Calculated properties

Formula, Functional, Remark, Result
AlN(000-1) covered by TiOs, DFT-r2SCAN, -, interface energy 3.31 J/m²
Pd(001) in contact with SiO2(100) (rutile type), r2SCAN+rVV10, this method failed a lab check: a work of adhesion's change between two substrates, work of separation 0.51 J/m²; work of adhesion (at most twice the metal's surface energy) 0.51 J/m²; contact angle 139 degrees